Computed values

PET-MAD-S 1.6 (machine-learned potential) predicts that a (010) slab of RaAg2SnSe4 [I222] (11.3 Å film) has a surface energy per unit area of 0.3 J m⁻².

r2SCAN+SOC predicts that a (110) slab of La2Rh2Ga [Cmce] (5.1 Å film) (remark: doubtful: it includes the strain energy of another functional's geometry) has a surface energy per unit area of 1.1 J m⁻².

DFT (PBEsol) predicts that a (100) slab of Co5Cu2 [Immm] (6.2 Å film) has a surface energy per unit area of 2.6 J m⁻².

DFT (PBEsol) gives a (010) slab of TiRu3P2 [Pmc21] (13.6 Å film) a surface energy per unit area of 2.5 J m⁻².

r2SCAN+SOC predicts that a (10-10) slab of HfNiGa [P-62m] (11.8 Å film) (remark: doubtful: it includes the strain energy of another functional's geometry) has a surface energy per unit area of 2.4 J m⁻².

HSEsol predicts that the (110) surface of Zr2TiAl [Fm-3m] (9.5 Å film) (remark: doubtful: it includes the strain energy of another functional's geometry) has a surface energy per unit area of 1.9 J m⁻².

HSE06 hybrid DFT predicts that the (110) surface of Y4AgAl3 [P4/mmm] (10.0 Å film) (remark: doubtful: it includes the strain energy of another functional's geometry) has a surface energy per unit area of 1.1 J m⁻².

r2SCAN meta-GGA gives a (11-20) slab of LaCo2 [P6/mmm] (7.8 Å film) (remark: doubtful) a surface energy per unit area of 1.4 J m⁻².

DFT (PBEsol) predicts that a (101) slab of LaGa6 [P4/nbm] (4.7 Å film) has a surface energy per unit area of 0.9 J m⁻².

HSE06 hybrid DFT predicts that the (001) surface of FePdSb4 [P21/c] (12.8 Å film) (remark: doubtful: it includes the strain energy of another functional's geometry) has a surface energy per unit area of 0.5 J m⁻².

HSE06 hybrid DFT predicts that a (100) slab of ordered Ga0.5Al0.5Sb [Pmn21] (8.7 Å film) has a surface energy per unit area of 0.5 J m⁻².

r2SCAN meta-GGA gives a (110) slab of Ca2LaCu4Ga2 [C2/m] (7.8 Å film) a surface energy per unit area of 1.1 J m⁻².